Computed values

Calculations on CS$_{4}$Sc$_{5}$ in C2/m, no. 12 with r²SCAN yield a shear elastic modulus of 76 GPa and an elastic modulus (E) of 184 GPa.
With r2SCAN+U with independent particles and HSE06's gap, we obtain for O$_{4}$TaTi in I4$_{1}$md, no. 109 (gap: HSE06, wavelength: 589, thickness: 500) an abs. coeff. (589 nm) of 0.03 per μm, a photovoltaic efficiency limit for an absorber thickness of 500 nm of 12.5 % and an ion-clamped dielectric constant within the independent-particle approximation (IPA) of 5.03.